{"compound": "hydroxylated α-quartz SiO2(0001) (9.7 geminal silanols/nm²)", "system": "ordered monolayer of the aminosilane C15H35NSi (O-H* + R-SiMe2(NMe2) → O-SiMe2R* + HNMe2, R = undecyl), 3.25 molecules/nm², 2 per cell", "method": "r2SCAN+rVV10 on rev-vdW-DF2 geometries", "remark": "this kind of calculation missed its lab check; such changes were mostly too negative", "change in work function on coating (the step in the vacuum level, with no band bending) [eV]": -1.32}
{"compound": "bare CoSi2(111), ending in a Si-Co-Si trilayer", "system": "surface Co atom (bonded to 7 Si, and to S of the adsorbate; 0.3 Å below the adsorbate-free surface's top heavy atom) beside intact adsorbed BuSH, coverage 0.91 per nm²", "method": "r2SCAN ΔSCF on r2SCAN+rVV10 geometries", "remark": "its lab check passed, but had no case like this; its calibration, in a metal, may not carry over", "core-level Co 2p3/2 binding energy (from the Fermi level, calibrated to one measured line) [eV]": 778.39}
{"compound": "GaAs (gallium arsenide)", "system": "complex formed by a vacant As site and a substitutional Si impurity at the Ga site, net charge 0 e", "method": "DFT-r2SCAN", "remark": "the vacancy's electrons may be shared out unevenly", "Bader charge of Ga (mean over 3 atoms 4.2 Å from the defect's centre) [e]": 0.66, "Bader charge of As (one atom 5.0 Å from the defect's centre) [e]": -0.66, "Bader charge of Ga (one atom 5.1 Å from the defect's centre) [e]": 0.65, "Bader charge of Ga (one atom 5.8 Å from the defect's centre) [e]": 0.65}
{"compound": "adlayer of MoCp on Mo(110)", "system": "surface cell area 1.12 nm²", "method": "rev-vdW-DF2", "remark": "not checked against measurements", "mean formation energy per adsorbate (0.9 per nm², against Mo(s), CH4(g) and H2(g)) [eV]": 4.99, "mean formation energy per adsorbate (2.7 per nm², against Mo(s), CH4(g) and H2(g)) [eV]": 4.37, "mean formation energy per adsorbate (3.6 per nm², against Mo(s), CH4(g) and H2(g)) [eV]": 4.51, "mean formation energy per adsorbate (4.5 per nm², against Mo(s), CH4(g) and H2(g)) [eV]": 4.91}
{"compound": "Br atom transfer from adsorbed SiBr3I to the Si-terminated TaSi2(10-12) surface, leaving SiBr2I*", "method": "rev-vdW-DF2", "Br-Si distance in the transition state (breaking bond) [Å]": 2.55, "magnitude of the transition state's imaginary frequency (rigid slab) [cm-1]": 48, "net Bader charge on the adsorbate in the transition state [e]": -0.39, "zero-point correction to the forward barrier [eV]": -0.02}
{"compound": "MgO (magnesium oxide)", "system": "substitutional La impurity at the Mg site, defects of charge +1, ignoring scattering from mobile carriers", "method": "PBEsol (partly with r2SCAN force constants) + T-matrix and Boltzmann transport", "remark": "the same calculation in r2SCAN missed its lab check on dopants that give free carriers; the defect's scattering is probably a little low", "lattice thermal conductivity at 300 K (1e17 defects/cm³) [W/(m K)]": 54.2, "lattice thermal conductivity at 300 K (1e18 defects/cm³) [W/(m K)]": 53.7, "lattice thermal conductivity at 300 K (1e19 defects/cm³) [W/(m K)]": 50.0, "lattice thermal conductivity at 300 K (1e20 defects/cm³) [W/(m K)]": 34.4, "lattice thermal conductivity at 300 K (1e21 defects/cm³) [W/(m K)]": 13.2}
{"compound": "unsupported 8-cation-layer Hf0.5Zr0.5O2 (011) slab cleaved from the monoclinic P21/c phase", "system": "hafnium planes alternating with zirconium planes, each surface carrying 1 NH in place of 1 O per 38 Å² cell", "method": "r2SCAN+rVV10", "remark": "not checked against measurements; sensitive to the arrangement of H", "spacing between cation layers 7 and 8 (counted from the face with the higher vacuum level) [Å]": 1.316}
{"compound": "MoCl5 adsorbed on the bare (0001) facet of Co", "system": "undissociated, 1.19 molecules/nm²", "method": "r2SCAN+rVV10", "remark": "at best metastable, as a reacted form is lower in r2SCAN+rVV10", "shortest bond from adsorbate Mo to surface Co [Å]": 2.57, "shortest bond from adsorbate Cl to surface Co [Å]": 2.33, "largest change in Mo-Cl bond length on adsorption [Å]": 0.337}
{"compound": "SrHfO3 perovskite (1 Sr_Hf + 1 O vacancy per 8 f.u.)", "system": "most stable configuration found, fully relaxed, P1 symmetry, pseudocubic a ≤ b ≤ c, clamped single-domain values at 0 K", "method": "DFT-PBEsol", "remark": "not checked against measurements", "permittivity between fields of ±1 MV/cm (along b)": 30.4, "polarization induced by 1 MV/cm (along b, in the stiffer sense) [μC/cm²]": 2.58, "energy density stored at 1 MV/cm (along b, in the stiffer sense) [J/cm³]": 1.29, "polarization induced by 1 MV/cm (along b, in the softer sense) [μC/cm²]": 2.62, "energy density stored at 1 MV/cm (along b, in the softer sense) [J/cm³]": 1.31}
{"compound": "first intermediate in the aqueous cleavage of the Si-O bond of Si(OH)2F-OSi(OH)3 (a cluster model of SiO2) by HF with H3O⁺", "system": "3 further explicit waters, etchant at 1 mol/L, its parts already together, associative path; at this point: adduct", "method": "B3LYP-D4/C-PCM", "Si-O distance (bond to the leaving group) [Å]": 1.660}
{"compound": "Ge dangling bond backed by two Si and one Ge near the interface of SiO2 on relaxed Si0.5Ge0.5(001)", "system": "0.9 Å from interface 1 on the Si0.5Ge0.5 side", "method": "DFT-HSE06", "remark": "one site in one model; this method failed its lab check on Si and SiC", "transition level above valence band of Si0.5Ge0.5 (0/-1) [eV]": 0.30, "transition level below conduction band of Si0.5Ge0.5 (0/-1) [eV]": 0.63, "transition level above valence band of amorphous SiO2 (0/-1) [eV]": 4.58, "transition level below conduction band of amorphous SiO2 (0/-1) [eV]": 2.89}
{"compound": "OH adsorbed on Si-terminated Mo3Si(110)", "method": "RPBE//rev-vdW-DF2", "remark": "the same calculation in rev-vdW-DF2 missed its lab check", "formation energy (against H2O(g) and H2(g)) [eV]": -0.53}